Simulation summary

Within transition-state theory on HSE06-D3(BJ)//r2SCAN+rVV10 with a ωB97M-V cluster correction, the reaction N-H* + B(NMe2)3 → N-B(NMe2)2* + HNMe2 (first ligand exchange) on β-Si₃N₄(0001) terminated with 6.0 NH₂ and 6.0 NH groups per nm² (A_cell = 1.50 nm²) (remark: r2SCAN+rVV10 missed its lab check on barriers) is found to have a log_10 k(100 °C) for barrier crossing by the adsorbed reactant (k in s⁻¹) of -15.8, a log_10 k(200 °C) for barrier crossing by the adsorbed reactant (k in s⁻¹) of -9.9, a log_10 k(300 °C) for barrier crossing by the adsorbed reactant (k in s⁻¹) of -6.1 and a log_10 k(400 °C) for barrier crossing by the adsorbed reactant (k in s⁻¹) of -3.4.